DFT results

DFT (PBEsol) predicts that trigonal In2Ga2PSb3 [P3m1, trigonal] (-0.8% axial strain in the [0001] direction) has an energy relative to the unstrained cell of 0.537 meV/atom and a uniaxial stress, positive in tension of -0.744 GPa.

r2SCAN meta-GGA gives Ti2MoZr6N3 [C2/m] (-1% uniaxial strain along [010]) a density of states within about 0.4 eV of the Fermi level of 0.696 states/eV per atom, an energy relative to the unstrained cell of 0.802 meV/atom and a uniaxial stress, positive in tension of -1.400 GPa.

r²SCANh gives Pb2AlTaO6 [P4/mmm] a calculated band gap of 2.55 eV.

MS-B86bl gives cubic HfIr3 [Pm-3m, cubic] (+2.25% [001]/[110] shear strain) a density of states within about 0.2 eV of the Fermi level of 0.662 states/eV per atom, a mean Fermi velocity of 5.115 10⁵ m/s, an energy relative to the unstrained cell of 5.532 meV/atom and a shear stress of 5.239 GPa.